First-principles data

Hf3Zr13W2P18 (C2, #5) (near pair) was studied in HSE06, where its electronic density of states near the Fermi level (within about 0.4 eV) equals 0.420 states/eV per atom.

CdAl4Sb4S (Cm, #8) was studied in revPBE0, where its calculated widest band gap in the vicinity of the Fermi level equals 2.106 eV and its calculated ε(lowest unoccupied) − ε(highest occupied) equals 2.106 eV.

Within PBEsol, CaNbO3(11-20) (R3c, #161) (thickness t = 8.3 Å) is found to have an E_vac − EF of 2.93 eV.

Within GFN1-xTB (tight binding), a 2D sheet of Mo3S5Te is found to have a calculated widest band gap in the vicinity of the Fermi level of 1.325 eV and a calculated ε(lowest unoccupied) − ε(highest occupied) of 1.325 eV.

Mn substituting for V in C15 TaV2 (Fd-3m) (1 in 16) was studied in WC, where its electronic density of states near the Fermi level (within about 0.4 eV) equals 1.192 states/eV per atom.

Within rMS-RPBEl, HfPd3 (Pm-3m, #221) (remark: doubtful: the average over energy may be far from the value at the Fermi level itself, and can even change the other way) is found to have an electronic density of states near the Fermi level (within about 0.4 eV) of 0.418 states/eV per atom.

KTiPSe5 (P-1, #2) was studied in HISS, where its calculated widest band gap in the vicinity of the Fermi level equals 2.134 eV and its calculated ε(lowest unoccupied) − ε(highest occupied) equals 2.134 eV.

Within r²SCAN+rVV10, the neutral As self-interstitial in AgNi2AsO6 (R3, #146) (40-atom host supercell) is found to have a total spin moment ms of the cell of 13 Bohr magnetons and a highest spin magnetic moment among all atomic sites of 1.634 Bohr magnetons.

Within MACE-MPA-0 (machine-learned potential), Ca3Nb3Ir6AlZn2 (F222) is found to have a transverse wave speed cT in a polycrystalline solid of 1.810 km s⁻¹ and a Debye temperature from elastic constants of 225.7 K.

Within LDA, a neutral Ca-on-Ge antisite (3-fold site) in CaZnGe (P31m) (27-atom cell, from the pure elements) (remark: doubtful: it includes the strain energy of another functional's geometry) is found to have a defect formation enthalpy ΔHf of 3.22 eV.

Within MS-PBEl, AlGa3Se2S2Te2 (P1) is found to have a calculated electronic band gap of 2.16 eV.

Within SCAN, CuHg2AlS4 (I-4, #82) (remark: doubtful: it includes the strain energy of another functional's geometry) is found to have an E_form of -0.61 eV per atom.

Within HISS, In2Al3N5 (R3m) is found to have a calculated widest band gap in the vicinity of the Fermi level of 2.869 eV and a calculated ε(lowest unoccupied) − ε(highest occupied) of 2.869 eV.

Pb3Sc4O9 (R-3m) was studied in MACE-MPA-0+D3(BJ) (machine-learned potential), where its largest normal-mode wavenumber at the simulation cell's Brillouin-zone center equals 718.2 cm⁻¹.

Within r²SCAN+rVV10, Pt3TeSe5 (R3, #146) is found to have a calculated electronic band gap of 0.00 eV.

A neutral O vacancy (next to 1 Pb and 1 Ta) in K3Ta2PbO9 (P-3m1, #164) (30-atom host supercell) was studied in r2SCAN, where its electronic density of states near the Fermi level (within about 0.4 eV) equals 0.001 states/eV per atom.

Fe3Co2Ni3 (P3m1, #156) was studied in HISS (remark: doubtful: the cell isn't fully relaxed), where its electronic density of states near the Fermi level (within about 0.4 eV) equals 0.424 states/eV per atom, its electron spin polarization in an energy window around EF equals -46.72 % and its highest spin magnetic moment among all atomic sites equals 3.440 Bohr magnetons.

Within r2SCAN, Cs3K3H4F2 (C2) is found to have an E_form of -1.12 eV per atom.

Neutral antisite Sn on the Pb sublattice (site 3 of 4) in Pb4Sn3S7 (Cm, #8) (42-atom host supercell) was studied in LDA (remark: doubtful: the k-points may have missed a band edge, or a crossing of bands), where its calculated ε(lowest unoccupied) − ε(highest occupied) equals 0.144 eV.

Pb5SnS6(110) (P2/m, #10) (thickness t = 3.6 Å) was studied in r2SCAN, where its conduction band minimum below the vacuum level equals 3.52 eV.

MgLaZnIn2 (I-4m2) was studied in PET-OMat-S (machine-learned potential), where its elastic tensor component C44 equals 29.73 GPa, its ν_VRH equals 0.281, its longitudinal sound velocity vl (polycrystalline) equals 3.780 km s⁻¹, its transverse wave speed cT in a polycrystalline solid equals 2.087 km s⁻¹ and its Debye temperature from elastic constants equals 236.2 K.

Ti3Co2Si3 (Cmcm, #63) was studied in r²SCAN+rVV10 (remark: doubtful: it includes the strain energy of another functional's geometry), where its E_form equals -0.76 eV per atom.

Within SevenNet-0 (machine-learned potential), SrCa4O5 (C2/m, #12) is found to have an E_form of -2.93 eV per atom.

Within LDA, neutral antisite Co on the Zr sublattice (14-fold site) in Zr6CoSe2 (P31m, #157) (27 atoms per supercell, pure elements as reference) (remark: doubtful: it includes the strain energy of another functional's geometry) is found to have a defect formation enthalpy ΔHf of 1.79 eV.